Calculated properties

TiBaO3 (Pm), neutral O vacancy (next to 2 Ti), 30-atom supercell / HSE06 (remark: doubtful: the cells may differ in a second way, such as a distortion that only some of them made, so their differences needn't come from the stated change) / calculated widest band gap in the vicinity of the Fermi level 2.731 eV [expt.: undoped TiBaO3 (tetragonal, P4mm): band gap = 3.3 eV]
zincblende HgSe, (110) slab, slab thickness = 8.7 Å / HSE06 / electron affinity (EA) 4.50 eV
In3GaSe3S (P3m1), neutral S-on-Se antisite (site 3 of 3), 32-atom cell / PBE+D3(BJ) / average outward movement of the atoms coordinating the defect site -0.028 Å / maximum host-atom displacement 0.029 Å
CuIr (P-6m2) / PBEsol / bulk modulus K 266 GPa
CrMn2O4 (C2/c), Cl substitutional on O (next to 2 Cr and 2 Mn), 1 out of 16 / PBEsol / calculated highest occupied to lowest unoccupied eigenvalue gap 0.000 eV
WMoS2Se2, Cl substituting for Se in a sheet, under +2.25% of biaxial strain in its plane, 12.5% Cl / HSE06 (remark: doubtful) / total magnetization of the cell 1 μ_B / maximum local spin moment 0.391 μ_B
TaSiAs (P4/nmm) / TPSS / density of states N(E) averaged over approximately EF ± 0.4 eV 0.246 states/eV per atom
ordered Sr2Hf0.5Ti0.5NbO6 (I4/mmm) / r2SCAN (remark: doubtful: it includes the strain energy of another functional's geometry) / mixing energy relative to Sr2TiNbO6 and Sr2HfNbO6 in the P4/mmm structure -0.297 meV/atom
NiFe (C2/m), (100) surface, 16.5 Å film / revPBE / net spin moment 1.66 μ_B/atom
Nb3Ta2CN4 (Cm), neutral H at an interstitial site, 30 atoms per supercell, pure elements as reference / MACE-MPA-0 (machine-learned potential) / ΔEf 0.49 eV
rutile TiO2 (P4_2/mnm) / PBEsol / E_f -3.14 eV per atom [expt.: formation enthalpy = -944 kJ/mol (rutile, 298 K)]
WC-type ZrTe, neutral Te self-interstitial, 36-atom supercell / PBEsol / maximum host-atom displacement 0.445 Å